{"compound": "bare α-Al₂O₃ (0001) substrate", "system": "N atom (bonded to 2 H and N) of intact adsorbed N2H4, coverage = 0.73/nm2", "method": "r2SCAN ΔSCF on r2SCAN+rVV10 geometries", "remark": "not checked against measurements", "N 1s BE shift (reference: N attached to N and 2 H in N₂H₄ vapor) [eV]": -0.10, "initial-state contribution to the N 1s core-level shift relative to N bonded to 2 H and N in gas-phase N₂H₄ [eV]": 1.14, "final-state contribution to the N 1s core-level shift relative to N bonded to 2 H and N in gas-phase N₂H₄ [eV]": -1.24}
{"compound": "bare CoSi2(111), ending in a Si-Co-Si trilayer", "system": "N atom (bonded to 2 C and Si, and to Si of the surface; one of 2 alike) of intact adsorbed SiH2(NMe2)2, coverage 0.91 per nm²", "method": "PBEsol ΔSCF on r2SCAN+rVV10 geometries", "remark": "not checked against measurements; partly dissociated, with a bond stretched by over 18%", "core-level N 1s binding-energy shift (relative to N bonded to 2 C and Si in gaseous SiH2(NMe2)2, after adding the adsorbate-free surface's work function) [eV]": -0.07}
{"compound": "amorphous HfO₂ with a surface OH density of 6.7 nm⁻²", "system": "N atom (bonded to 2 N, and to Hf of the surface) of intact adsorbed benzotriazole, coverage = 0.84/nm2", "method": "HSE06 ΔSCF on r2SCAN+rVV10 geometries", "remark": "not checked against measurements; one small patch, and a learned potential made the glass; less sure, as electrons probably drifted into a level that the hole pulls down", "core-level N 1s binding-energy shift (relative to N bonded to 2 N in gaseous benzotriazole) [eV]": -0.58}
{"compound": "Si2N2O", "space_group": "Cmc21", "system": "N on O's site next to interstitial H, charge 0, atom: N with 1 H at 1.02 Å and 2 Si at 1.71 Å, part of the defect", "method": "HSE06 ΔSCF on r2SCAN geometries", "remark": "such values missed their lab check", "N 1s core-level binding energy shift from the defect-free crystal [eV]": 0.05}
{"compound": "amorphous SiO2 with 4.1 OH per nm²", "system": "N atom (in C6H20AlN3; bonded to 2 C and Al) of reacted Al(NMe2)3 (turned into C6H20AlN3 (with H2 from the slab, on O)), coverage 0.69 per nm²", "method": "PBEsol ΔSCF on r2SCAN+rVV10 geometries", "remark": "not checked against measurements; one small patch, and a learned potential made the glass; the surface is metastable, as it has a lower form; other products may be lower", "N 1s core-electron binding energy shift (ΔCEBE) from N bonded to 2 C and Al in an isolated Al(NMe2)3 molecule [eV]": 0.17}
{"compound": "β-Si₃N₄", "system": "complex of a Ge atom occupying a Si lattice site and a vacant N site, charge -3, on the N site with 3 Si at 1.73 to 1.74 Å, atom: N with 2 Si at 1.66 Å and 1 Ge at 2.24 Å, 1.9 Å from the defect", "method": "HSE06 ΔSCF on r2SCAN geometries", "remark": "such values missed their lab check", "N 1s binding energy shift with respect to the corresponding site in the pristine bulk [eV]": -3.37, "N 1s core-level binding energy shift relative to the average over N sites in the perfect crystal [eV]": -3.27}
{"compound": "wurtzite GaN", "space_group": "P6₃mc, No. 186", "system": "complex of an Al atom occupying a Ga lattice site and a N self-interstitial, charge -1, atom: N with 1 N at 1.49 Å, 2 Ga at 1.80 to 2.12 Å and 1 Al at 1.85 Å, part of the defect", "method": "r2SCAN ΔSCF", "remark": "such values missed their lab check", "N 1s core-level binding energy shift from the defect-free crystal [eV]": -1.09, "N 1s initial-state CLS vs. defect-free bulk [eV]": -1.51, "ΔE_B(N 1s) due to final-state effects (vs. the pristine host) [eV]": 0.42}
{"compound": "bare Ir(111)", "system": "N atom (in H3N2; bonded to H and N, and to 2 Ir of the surface) of the adsorbed product of the step N2H4 → NHNH2* + H* (N2H4 dissociates at a bond to H), coverage 0.98 per nm²", "method": "r2SCAN ΔSCF on r2SCAN+rVV10 geometries", "remark": "not checked against measurements; the product may have lower forms", "N 1s core-level shift relative to N bonded to 2 H and one N in gas-phase N₂H₄ after adding the work function of the adsorbate-free surface [eV]": -0.75, "initial-state contribution to the N 1s core-level shift relative to N bonded to 2 H and N in gas-phase N₂H₄ (work function of the adsorbate-free surface added) [eV]": 3.69, "final-state contribution ΔE_final to the N 1s BE shift from N bonded to 2 H and N in gaseous N₂H₄ (vacuum-referenced by adding the adsorbate-free surface's work function) [eV]": -4.44}
{"compound": "clean Ru(0001) surface", "system": "N atom (bonded to 2 N, and to Ru of the surface) of intact adsorbed benzotriazole, coverage = 0.99/nm2", "method": "PBEsol ΔSCF on r2SCAN+rVV10 geometries", "remark": "not checked against measurements", "core-level N 1s binding-energy shift (relative to N bonded to 2 N in gaseous benzotriazole, after adding the adsorbate-free surface's work function) [eV]": -1.65}
{"compound": "clean Mo(110) surface", "system": "N atom (bonded to 2 N, and to Mo of the surface) of intact adsorbed benzotriazole, coverage = 0.89/nm2", "method": "RPBE ΔSCF on r2SCAN+rVV10 geometries", "remark": "not checked against measurements", "core-level N 1s binding-energy shift (relative to N bonded to 2 N in gaseous benzotriazole, after adding the adsorbate-free surface's work function) [eV]": -2.45}
{"compound": "monoclinic ZrO2", "space_group": "P21/c", "system": "Ge on Zr's site next to N on O's site, charge -1, on the O site with 4 Zr at 2.15 to 2.27 Å, atom: N with 1 Ge at 1.87 Å and 3 Zr at 2.23 to 2.42 Å, part of the defect", "method": "PBEsol ΔSCF on r2SCAN geometries", "remark": "such values missed their lab check", "N 1s core-level binding energy shift relative to substitutional N on the O site in charge state -1 [eV]": 0.68}